First-principles data

Crystal & Space group & Functional & Result \\
\hline
Ga$_{4}$Sb$_{3}$P & P$\bar{4}$3m, no. 215 & r2SCAN+D3(BJ) & V/N 26.1 A^3/atom \\
TaCu & R-3m & r²SCAN & ΔE$_{f}$ 0.31 eV/atom \\